Computed values

r2SCAN on HSE06 geometries gives the hydrogen-hydrogen pair (H<sub>i</sub>–H<sub>i</sub>) in MgO (Fm-3m) (charge +1, spin 1/2, about D2h symmetry, nucleus: Mg with 2 H at 1.91 Å and 4 O at 1.95 to 2.07 Å, 2.51 Å from the atom with the most spin, mean of 2 alike) (remark: this charge is never the stable one; the isotropic part lacks core polarization) an isotropic part of the ²⁵Mg hyperfine tensor of -17.4 MHz and a magnesium-25 anisotropic HFCC b defined by A∥ = a<sub>iso</sub> + 2b of -1.82 MHz.